Simulation summary

According to rVV10, a neutral Te antisite on the Bi site in rhombohedral GeBiSbTe4 (space group R3m) (28-site supercell) has a calculated E_gap (HOMO-LUMO) of 0.000 eV.
At the PBE+D3 level, a substitutional P atom in a sheet of carbon (x_P = 5.56%) shows a calculated E_gap (HOMO-LUMO) of 0.152 eV.
According to PBE, Ca substituting for Sr in Sr (space group Fm-3m) (1 in 27) has a calculated E_gap (HOMO-LUMO) of 0.000 eV.
At the PBEsol level, substitutional Al on the Zn site (site 3 of 3) in trigonal MgZn5O6 (space group P-3m1) (x_Al = 20%) shows a calculated E_gap (HOMO-LUMO) of 0.000 eV.